Calculated properties

| Formula | Space group | Case | Theory | Volume per atom [Å^3/atom] |
|---|---|---|---|---|
| CsRb2NbSe3Te | Cm | ε_[010] = +1%, uniaxial | DFT (LDA) | 35.5 |
| V4SnN2O | P-6m2 | - | PET-OMat-S (machine-learned potential) | 11.7 |